{"compound": "Mo4As7P", "space_group": "P3m1", "method": "DFT (PBEsol)", "E_form [eV atom⁻¹]": -0.24}
{"compound": "Zr2HfSiO8", "space_group": "I-42m", "method": "r2SCAN meta-GGA", "static relative permittivity": 20.3}
{"compound": "Lu3As2S", "space_group": "P-3m1", "method": "HSE06 hybrid DFT", "N(E) within ~0.2 eV of EF [states/eV per atom]": 0.214, "VRH shear modulus G [GPa]": 61.75, "modulus of elasticity (Hill average) [GPa]": 150.3, "elastic tensor component C11 [GPa]": 167.1, "elastic tensor component C12 [GPa]": 42.79, "elastic tensor component C13 [GPa]": 57.15}
{"compound": "LiSbSe2", "space_group": "R-3m", "method": "r2SCAN meta-GGA", "E_form [eV atom⁻¹]": -0.71}